First-principles data

| formula | space group | case | functional | remark | ΔHf [eV/atom] |
|---|---|---|---|---|---|
| ZnVO3 | C2/c, #15 | FM spin arrangement | PBEsol | - | -2.0 |
| MgHg3S2Se2 | R3m, #160 | - | r2SCAN | - | -0.4 |
| Zr4Ru8SnGe3 | Pm-3m, #221 | - | r2SCAN-L | - | -0.6 |
| AlGaS3 | R3m | - | r2SCAN+D3(BJ) | - | -1.0 |
| TiTa2VC3 | R3m, #160 | - | OFR2 | doubtful: it includes the strain energy of another functional's geometry | -0.7 |
| WSb2 | I4/mcm, #140 | - | r2SCAN | - | 0.4 |
| Fe3GeTe2 | P63/mmc | - | LDA | doubtful: it includes the strain energy of another functional's geometry | -0.1 |
| Ti2Re2S3Te5 | P3m1 | - | PET-OMat-S (machine-learned potential) | doubtful: it includes the strain energy of another functional's geometry | -0.3 |
| GdPdSn | P-62m, #189 | - | PBEsol | - | -1.0 |
| Ti6Y2N | P-3m1, #164 | - | HSE06 | - | -0.3 |
| ZnAl2S4 | P-3m1 | - | r2SCAN+D3(BJ) | - | -1.1 |
| CuWS2Se2 | P-3m1, #164 | - | r2SCAN+rVV10 | - | -0.1 |
| AuSi | P63/mmc, #194 | - | r2SCAN+SOC | - | 0.2 |
| CaCuAs | P63/mmc, #194 | - | PBEsol | - | -0.8 |
| VTi3S4Te4 | P3m1, #156 | - | rVV10 | - | -0.9 |
| Ti2MoN3 | Immm, #71 | - | PET-OMat-S (machine-learned potential) | - | -1.3 |
| HfW2N3 | P21/m, #11 | - | LDA | - | -1.2 |
| CoNi3Al2 | P4mm | - | optB88-vdW | doubtful: it includes the strain energy of another functional's geometry | -0.4 |
| Hf2MoIn | P4/mmm | - | RPA@r2SCAN | - | -0.2 |
| MoWRu6Ge8 | R3, #146 | - | r2SCAN | - | -0.2 |
| Mo2NbSnS8 | Amm2, #38 | - | r2SCAN+D3(BJ) | doubtful: it includes the strain energy of another functional's geometry | -0.7 |
| VCo | P4/nmm | - | AM05 | doubtful: it includes the strain energy of another functional's geometry | -0.1 |
| TaVS4 | C2/m, #12 | - | HSE06+D3(BJ) | - | -1.2 |
| MnPd2Pt9 | P4/mmm, #123 | - | MACE-MPA-0 (machine-learned potential) | - | -0.1 |
| ZrFe5B2 | Immm, #71 | FM spin arrangement | PBEsol | - | -0.4 |
| TiVB2 | Amm2 | - | r2SCAN+rVV10 | doubtful: it includes the strain energy of another functional's geometry | -0.9 |
| CdSn2ZnO4 | Cmmm | - | PBEsol | - | -0.9 |
| As5P3 | P1, #1 | ordering with P1 symmetry, 58% of pairs unlike | rVV10 | - | 0.0 |
| PbGe2Si5 | Pmm2, #25 | - | PET-OMAD-S (machine-learned potential) | - | 0.2 |
| SrCaAu2Ga2 | P-3m1, #164 | - | OFR2 | - | -0.7 |
| InB3NP3 | Pm, #6 | - | LDA | doubtful: it includes the strain energy of another functional's geometry | -0.1 |
| AgCdF3 | Pm-3m | - | HSE06 | doubtful: it includes the strain energy of another functional's geometry | -1.7 |